Calculated properties

Calculations on Zr3PdAl3Si2 (space group No. 189) with r2SCAN yield a Zr local moment of 0.09 μB.
Calculations on Ta2FeNi (space group No. 38) with r2SCAN yield a number of electrons in occupied 5d states per Ta atom of 4.1, a centroid of the occupied Ta 5d PDOS (E_F = 0) of -2.93 eV, a number of electrons in occupied 3d states per Fe atom of 6.9, a centroid of the occupied Fe 3d PDOS (E_F = 0) of -2.11 eV, a number of electrons in occupied 3d states per Ni atom of 8.7 and a centroid of the occupied Ni 3d PDOS (E_F = 0) of -2.88 eV.
With HSE06, we obtain for SrZn(SeO4)2 (space group No. 148) a calculated smallest direct gap of 5.53 eV and a calculated band-gap energy (incl. SOC) of 5.31 eV.
With r2SCAN, we obtain for SbP4O12 (space group No. 2) a r2SCAN E_g w/o SOC of 2.70 eV.
Calculations on MnAu4Bi (space group P4/mmm) with HSE06 yield a calculated VBM–CBM gap of 0.00 eV.
With r2SCAN, we obtain for Y6P5S (space group C2/m) an interband part of Im ε(ω) at a photon energy of 3 eV of 8.3 and an interband part of Im ε(ω) at a photon energy of 5 eV of 8.4.
Calculations on TlAgMoO5 (space group C2/c) with r2SCAN shifted to the HSE06 gap yield a calculated absorption onset relative to the band gap of 0.14 eV, a direct absorption onset at α = 10 μm⁻¹ of 2.69 eV, a direct-transition absorption coefficient α(589 nm) of 0.00 per μm and an ideal solar cell efficiency η (thickness L = 0.5 μm, direct absorption) of 11.6 %.
Calculations on SrB2S3O13 (space group No. 62) with r2SCAN shifted to the HSE06 gap yield a refractive index at 589 nm for light polarized along a of 1.62, a b-axis refractive index at 589 nm of 1.62 and a refractive index at 589 nm for light polarized along c of 1.61.